At the rev-vdW-DF2 level, Hf5SSe9 (Cm) shows a calculated electronic band gap of 0.38 eV. According to HSE06, a (110)-oriented surface of Ir₃PtAl₄ (P4/mmm, tetragonal) (4.1 Å thick) has a calculated electronic band gap of 0.00 eV. At the PBEsol+D3(BJ) level, a (100)-oriented surface of B₃N₂P (I4̄m2, tetragonal) (6.9 Å thick) shows a calculated electronic band gap of 0.00 eV. According to HSE06, La₂AgAs₂S (C2/m, monoclinic) has a calculated electronic band gap of 0.94 eV. According to vdW-DF2, a (0001)-oriented surface of Au₄Zn (R3̄m, rhombohedral) (11.4 Å thick) has a calculated electronic band gap of 0.00 eV. According to PBEsol+DMFT, a (100)-oriented surface of Sc₂Mn₂Ga₂C (C2/m, monoclinic) (13.0 Å thick) has a calculated electronic band gap of 0.00 eV. According to HSE06, CdAs2 (P41212) has a calculated electronic band gap of 1.47 eV. Measurements on CdAs2 (tetragonal, I4122) find a band gap of 1.0 eV. At the v2-sregTM level, Zr₄CoPt (P4/mcc, tetragonal) shows a calculated electronic band gap of 0.00 eV.